r²SCAN+rVV10 predicts that one CO molecule in GeS2 in the amorphous state (at one cell's lowest site, centred 3.3 Å from the nearest atom of the undisturbed glass, closest contact C to S 3.17 Å, at rest) (remark: a learned potential made the glass) has a highest harmonic frequency of the guest (host atoms fixed) of 2170 cm^-1, a 2nd highest harmonic frequency from the guest-only partial Hessian of 150 cm^-1, a 3rd highest harmonic frequency from the guest-only partial Hessian of 110 cm^-1, an ω_harm of the guest (4th highest mode, fixed host) of 70 cm^-1, an ω_harm of the guest (5th highest mode, fixed host) of 70 cm^-1 and an ω_harm of the guest (6th highest mode, fixed host) of 50 cm^-1. r²SCAN+rVV10 gives one H2O molecule in amorphous La2Si2O7 (at one cell's lowest site, centred 1.77 Å from the nearest atom of the undisturbed glass, closest contact H to O 1.46 Å, at rest) (remark: a learned potential made the glass; bonds of the glass change; for the intact gas, which may also react with the glass; the energy may include a settling of the glass; a lower site may be missing) a highest harmonic frequency of the guest (host atoms fixed) of 3060 cm^-1, a 2nd highest harmonic frequency from the guest-only partial Hessian of 2480 cm^-1, a 3rd highest harmonic frequency from the guest-only partial Hessian of 1540 cm^-1, an ω_harm of the guest (4th highest mode, fixed host) of 1100 cm^-1, an ω_harm of the guest (5th highest mode, fixed host) of 940 cm^-1 and an ω_harm of the guest (6th highest mode, fixed host) of 860 cm^-1. r²SCAN+rVV10 gives one He atom in Si-rich a-SiN:H with 13 at.% H (Si52N56H16 model) (at one cell's lowest site, centred 2.74 Å from the nearest atom of the undisturbed glass, closest contact He to H 2.75 Å, at rest) (remark: the glass is a bond-switching model) a highest harmonic frequency of the guest (host atoms fixed) of 140 cm^-1, a 2nd highest harmonic frequency from the guest-only partial Hessian of 90 cm^-1 and a 3rd highest harmonic frequency from the guest-only partial Hessian of 80 cm^-1. r²SCAN+rVV10 predicts that one H2 molecule in amorphous As2Se3 (at one cell's lowest site, centred 3.09 Å from the nearest atom of the undisturbed glass, closest contact H to Se 2.98 Å, at rest) (remark: a learned potential made the glass) has a highest harmonic frequency of the guest (host atoms fixed) of 4270 cm^-1, a 2nd highest harmonic frequency from the guest-only partial Hessian of 330 cm^-1, a 3rd highest harmonic frequency from the guest-only partial Hessian of 290 cm^-1, an ω_harm of the guest (4th highest mode, fixed host) of 250 cm^-1, an ω_harm of the guest (5th highest mode, fixed host) of 200 cm^-1 and an ω_harm of the guest (6th highest mode, fixed host) of 150 cm^-1. r²SCAN+rVV10 predicts that one Xe atom in a-SiBCN containing 8 at.% H (Si28B24N54C8H10 cell) (at one cell's lowest site, centred 3.09 Å from the nearest atom of the undisturbed glass, closest contact Xe to H 3.10 Å, at rest) (remark: the glass is a bond-switching model) has a highest harmonic frequency of the guest (host atoms fixed) of 40 cm^-1, a 2nd highest harmonic frequency from the guest-only partial Hessian of 40 cm^-1 and a 3rd highest harmonic frequency from the guest-only partial Hessian of 20 cm^-1.